First-principles data

alpha-GeSe (Pnma)
functional: r2SCAN+D4 with the gap of HSE06
remark: the shortest wavelength that was tried
short-wavelength limit of anomalous group-velocity dispersion in a waveguide: 997 nm